Computed values

formula; space group; case; method; remark; result
the reaction AlH(CH3)2* → AlH(CH3)* + CH3* on Al/Ni-terminated NiAl(110) precovered with 3.7 (Cp) per nm²; -; 1.64 nm² cell; harmonic transition-state theory on optB88-vdW//rev-vdW-DF2; "the same calculation in rev-vdW-DF2 missed its lab check on clean surfaces' barriers; the barrier may be far too high, as the path may not begin at the reactant's lowest pose; any barrier to entering the layer is left out"; log10 of the reactive sticking coefficient at 300 °C, neglecting site blocking by the layer -2.0
amorphous In-Ga-Zn-O (In:Ga:Zn = 5:1:6); -; "O atom (bonded to 2 In and 2 Zn; 2.86 Å from the defect) at an O vacancy with one H 3.2 Å away (charge -1; as H on metal; the missing O was bonded to 1 In, 1 Ga and 1 Zn; the metals nearest to the vacant site are In at 1.7 Å, In at 2.0 Å, In at 2.3 Å, Zn at 2.3 Å and Zn at 3.7 Å)"; r2SCAN meta-GGA; "such values missed their lab check; a learned potential made the glass; the structure isn't a minimum in HSE06; metals trap two of the electrons, and in HSE06 such forms are almost never as stable as charge +1"; "C_Q (e²qQ/h) of ¹⁷O 4.55 MHz; electric-field-gradient (EFG) asymmetry η 0.37"
amorphous In-Ga-Zn-O (In:Ga:Zn = 2:3:1); -; O atom (bonded to 3 Ga at 1.85 to 1.94 Å), defect-free, melt-quenched sample 8; LAK on r2SCAN geometries; "such values missed their lab check; a learned potential made the glass"; C_Q (e²qQ/h) of ¹⁷O 3.84 MHz
C–N bond cleavage in chemisorbed CN, leaving C and N adatoms on Rh(100); -; -; harmonic transition-state theory on RPBE//rev-vdW-DF2; -; "log10(k_f/s⁻¹) at 200 °C -5.2; log10(k_f/s⁻¹) at 300 °C -2.1; log10(k_f/s⁻¹) at 400 °C 0.1; log10 of the backward rate constant in site⁻¹ s⁻¹ at 300 °C and unit coverages -6.1"
gas-phase dissociative ionization e⁻ + CoCp(chd) → Co(chd) + Cp⁺ + 2 e⁻; -; chd: 1,3-cyclohexadiene; B2GP-PLYP-D3(BJ)//ωB97X-D3(BJ); "not checked against measurements; the double hybrid and the other functionals disagree; a ground state's spin is unsure; spin-contaminated"; 0 K thermochemical threshold energy 14.11 eV
alpha-quartz SiO2; P3221; C on Si's site next to S on O's site, in its lowest form at each charge; HSE06 hybrid DFT; not checked against measurements; "V_rel (q = 0) -13.5 Å3; formation energy sensitivity to equibiaxial tensile strain in the (001) plane for the defect with charge 0, ∂E_form/∂ε 42 meV/%; strain derivative of the defect formation energy for uniaxial stress along [100] (tensile strain positive), charge state 0, minimum over defect orientations -4 meV/%; dE_f/dε for uniaxial stress ∥ [100] (ε > 0 in tension, q = 0, max. over orientations) 68 meV/%"
capacitor at V = 0 (film: wurtzite Al0.86B0.14N (0001), both electrodes: VN (111) with V termination); -; t = 8 cation layers, cation-ordered alloy (minority species in zigzag chains), VN (B1) strained to lattice-match the film, monodomain state; r2SCAN+rVV10; "this method missed its lab check; an interface reacted; sensitive to spin; includes any change in the interface's bonding"; "electron barrier with polarization pointing away from the electrode minus that with it pointing toward the electrode -0.28 eV; effective screening length λ -0.009 Å"
the reaction SiFN(CH3)2* → N(CH3)2* + SiF* on Si-terminated ZrSi2(021) (axes c < a < b); -; -; RPBE//rev-vdW-DF2; -; reaction barrier measured from the adsorbed reactant 0.65 eV
TaN; P-62m; Ga on N's site, rich limits set by the pure elements or spontaneous vacancies, ignoring other compounds; r2SCAN meta-GGA; "not checked against measurements; may not be converged with the cell's size"; "dissolution energy of Ga from bulk Ga (Ta-rich) 5.22 eV; dissolution energy of Ga from bulk Ga (N-rich) 7.92 eV"
amorphous indium-zinc oxide (2:1 In:Zn); -; "O atom (neighbours In at 2.13 Å (which has 6 O), In at 2.17 Å (6 O), In at 2.17 Å (5 O); 2.62 Å from the defect) at an O vacancy holding two H (charge 0; as two H on metals; the missing O was bonded to 2 In and 2 Zn; nearest metals Zn at 2.1 Å, In at 2.3 Å, In at 2.5 Å, In at 3.0 Å and Zn at 3.3 Å)"; r2SCAN meta-GGA; "such values missed their lab check; a learned potential made the glass; includes a lasting rearrangement of the glass"; "C_Q (e²qQ/h) of ¹⁷O 2.71 MHz; electric-field-gradient (EFG) asymmetry η 0.56"
P-4m2 phase of InAlP2 in which beryllium substitutes for 12.5% of the indium atoms (1.4×10²¹ dopants per cm³); -; atomically ordered alloy, neutral dopants on a regular lattice, r2SCAN cell of the dopant-free crystal, SOC off; HSE06 on r2SCAN geometries; not checked against measurements; "host-core-aligned shift of the valence band maximum (VBM) with doping 0.131 eV; spectral weight retained by the valence band edge 96 %; VBM weight on Be 1.0 %; change in CBM energy due to doping, with the host atom cores as reference 0.107 eV; CBM spectral weight 98 %; proportion of the CBM wavefunction residing on Be 2.7 %"
TeZn; -; Te-site N, -1 charge state, T_d symmetry; RPBE at r2SCAN's lattice; -; average distance between the defect N and its 4 neighbouring Zn atoms in a supercell of 64 lattice sites sampled at a single k-point 2.004 Å
normal Al-Sn bond close to the amorphous Al2O3/SnO(001) interface; -; 0.7 Å into the SnO from interface 1, total charge 0, reaction: Al-Sn + HF → Al-F + H-Sn; HISS; "one path at one site in one model; may include a change elsewhere in the stack; the end differs between HSE06 and r2SCAN; not checked against measurements"; final-state energy, E_FS, with the bare neutral site and HF in the gas phase as the energy zero -0.45 eV
amorphous SiBCN with 8% H (modelled as Si28B24N54C8H10); -; reaction B-N + HBr → B-Br + H-N of one molecule with one B-N bond, at one 1.45 Å bond picked for a low transition state, with the attacked B bonded to 3 N, and the leaving N to 1 H and 2 B at angles of 104° and 118° to the bond, in the product; r2SCAN+rVV10; "the glass is a bond-switching model; the molecule splits at another bond first; the attacked bond doesn't fully break"; "internuclear distance r between the attacked boron and the leaving nitrogen 1.56 Å; B–Br distance (attacked atom to the molecule's Br) 2.21 Å; r(Br_mol···H_transferred) 2.70 Å; distance of the transferred hydrogen atom from the leaving nitrogen atom 1.03 Å"
RuO2(100)(O-terminated)/ZrO2(001)/RuO2(100)(O-terminated) supercell in short circuit, with ZrO2 in the monoclinic P21/c phase; -; 8 cation planes thick, clamped to the polar phase's lattice, twofold axis a along the polar phase's long axis, rutile RuO2 strained to fit the film, abrupt single-domain model; r2SCAN+rVV10; "not checked against measurements; an electrode reconstructed"; "out-of-plane polarization change ΔP_z from cubic fluorite to the film-center structure at zero field 0.0 μC/cm2; electric displacement D at the film center 0.0 μC/cm2; mid-film strain along the film normal, referenced to bulk with identical in-plane lattice constants 0.4 %"
RhSi; Pnma; interstitial P, P takes a site of Si and pushes that atom out, under 1 bar of P2, if no compound forms; r2SCAN meta-GGA; "not checked against measurements; the lowest interstitial has a host atom off its site, which may take a high barrier to reach; in the undisturbed crystal it would dissolve less, bind to vacancies more strongly and perhaps move faster"; "log₁₀ solubility of P (P/host atomic ratio) at 100 °C -25.9; log₁₀ solubility of P (P/host atomic ratio) at 400 °C -16.4; log₁₀ solubility of P (P/host atomic ratio) at 800 °C -11.8"